Simulation summary

crystal, space group, system, theory, remark, result
Hf4C2AsTe, P-6m2, "Zr(Hf) center (site 1 of 2), 1 of 16 replaced", OFR2, -, "near-Fermi-level density of states (DOS, window half-width ≈ 0.4 eV) 0.318 states/eV per atom"
Co7Ti4Ge6, Im-3m, "In(Ge) center, 1 of 12 replaced", DFT (r2SCAN), -, "near-Fermi-level density of states (DOS, window half-width ≈ 0.4 eV) 0.693 states/eV per atom"
SrHg3, P63/mmc, "Ba substituting for Sr, 16.7% Ba", optB88-vdW, -, "near-Fermi-level density of states (DOS, window half-width ≈ 0.4 eV) 0.533 states/eV per atom"
In2S, R-3m, "Cd(In) center (3-fold site), 1 of 16 replaced", r2SCAN+SOC, -, "near-Fermi-level density of states (DOS, window half-width ≈ 0.4 eV) 0.271 states/eV per atom"
Au9AgIn2, P4/mmm, "neutral Au vacancy (site 3 of 4), 24-atom cell", SG4, -, "near-Fermi-level density of states (DOS, window half-width ≈ 0.4 eV) 0.319 states/eV per atom"
PtY2Si3, P6/mmm, "Sb(Si) center, 1 of 12 replaced", r2SCAN-L, -, "near-Fermi-level density of states (DOS, window half-width ≈ 0.4 eV) 0.325 states/eV per atom"
Mg2Sc6CO, Fm-3m, "neutral O vacancy, 40-atom cell", hybrid DFT (HSE06), -, "near-Fermi-level density of states (DOS, window half-width ≈ 0.4 eV) 0.556 states/eV per atom"
Ti5As3, P63/mcm, "neutral V(As) center, 32-atom host supercell", DFT (LDA), -, "near-Fermi-level density of states (DOS, window half-width ≈ 0.4 eV) 0.936 states/eV per atom"
Sn3PdSr2, Fmmm, "Eu(Sr) center (next to 2 Pd and 10 Sn), dopant: Eu, 12.5%", AM05+U, -, "near-Fermi-level density of states (DOS, window half-width ≈ 0.4 eV) 0.454 states/eV per atom; spin polarization near EF -0.15 %; total spin magnetic moment of the cell 7.091 μ_B; largest local magnetic moment (spin contribution) 6.767 μ_B"
MgFeRhPt, F-43m, "Ag substituting for Rh, 1 in 8", DFT-PBEsol, -, "near-Fermi-level density of states (DOS, window half-width ≈ 0.4 eV) 0.861 states/eV per atom; spin polarization near EF -70.54 %; largest local magnetic moment (spin contribution) 3.226 μ_B"
Al5IrTi, P4/mmm, -, TPSS, -, "near-Fermi-level density of states (DOS, window half-width ≈ 0.4 eV) 0.434 states/eV per atom"
AlGaPtSc, Cmc21, "Ge(Al) center, 1 of 8 replaced", DFT (r2SCAN), -, "near-Fermi-level density of states (DOS, window half-width ≈ 0.4 eV) 0.331 states/eV per atom"
NbRu2Al, Fm-3m, "Li substituting for Nb, 25% Li", hybrid DFT (HSE06), -, "near-Fermi-level density of states (DOS, window half-width ≈ 0.4 eV) 0.405 states/eV per atom"
Sc5Si3, P63/mcm, "Gd(Sc) center (8-fold site), 1 of 20 replaced", HISS, -, "near-Fermi-level density of states (DOS, window half-width ≈ 0.4 eV) 0.384 states/eV per atom; spin polarization near EF 10.65 %; total spin magnetic moment of the cell 9.267 μ_B; largest local magnetic moment (spin contribution) 7.258 μ_B"
Np4SO3, Pm-3m, "Se(S) center, 1 of 4 replaced", DFT (r2SCAN), doubtful, "near-Fermi-level density of states (DOS, window half-width ≈ 0.4 eV) 1.238 states/eV per atom; spin polarization near EF 55.86 %"
CuSbAs2, I-42d, "Sn substituting for Sb, 1 in 8", DFT-PBEsol, -, "near-Fermi-level density of states (DOS, window half-width ≈ 0.4 eV) 0.217 states/eV per atom"
FeMnSi2, Fm-3m, "Cu(Mn) center, 1 of 8 replaced", optB86b-vdW, -, "near-Fermi-level density of states (DOS, window half-width ≈ 0.4 eV) 0.637 states/eV per atom"
KAg2, P63/mmc, -, DFT (r2SCAN), -, "near-Fermi-level density of states (DOS, window half-width ≈ 0.4 eV) 0.291 states/eV per atom"
AlPt5, C2/m, -, DFT-PBEsol, -, "near-Fermi-level density of states (DOS, window half-width ≈ 0.4 eV) 0.775 states/eV per atom"
Ru2Ti5C3, R-3m, "neutral B(i) center, 40-atom host supercell", DFT-PBEsol, -, "near-Fermi-level density of states (DOS, window half-width ≈ 0.4 eV) 0.525 states/eV per atom"
In4GeS3, I4/mmm, "neutral In vacancy (next to 1 Ge and 5 S), 32-atom cell", DFT-PBEsol, -, "near-Fermi-level density of states (DOS, window half-width ≈ 0.4 eV) 0.220 states/eV per atom"
NbZr4C4, I4/m, -, HISS, -, "near-Fermi-level density of states (DOS, window half-width ≈ 0.4 eV) 0.350 states/eV per atom"
Rh3Y2Mg, P-3m1, "Pd(Rh) center (next to 4 Mg and 4 Y), 1 of 18 replaced", DFT-PBEsol, -, "near-Fermi-level density of states (DOS, window half-width ≈ 0.4 eV) 0.351 states/eV per atom"
Mo5Ge3C, P63/mcm, "Pb(Mo) center (8-fold site), 1 of 20 replaced", HISS, -, "near-Fermi-level density of states (DOS, window half-width ≈ 0.4 eV) 0.500 states/eV per atom"